DFT results

ωB97M-V//ωB97X-D3(BJ) run on electron-impact ion-pair formation from gas-phase Ni(O)H giving NiH⁺ and O⁻ (remark: not checked against measurements; a ground state's spin is unsure) finished: minimum energy thermochemically required for the reaction at 0 K = 9.96 eV
CCSD(T)//ωB97X-D3(BJ) run on Br-atom loss on electron ionization of gaseous CoBr2 (products: CoBr⁺ + Br + 2 e⁻) (remark: not checked against measurements) finished: minimum energy thermochemically required for the reaction at 0 K = 12.23 eV
ωB97M-V//ωB97X-D3(BJ) run on electron-impact ion-pair formation from gas-phase CClI3 giving CI3⁺ and Cl⁻ (remark: not checked against measurements) finished: minimum energy thermochemically required for the reaction at 0 K = 6.79 eV
ωB97M-V//ωB97X-D3(BJ) run on the gas-phase dissociative ionization e⁻ + N2O → NO⁺ + N + 2 e⁻, parent molecule: nitrous oxide finished: minimum energy thermochemically required for the reaction at 0 K = 14.22 eV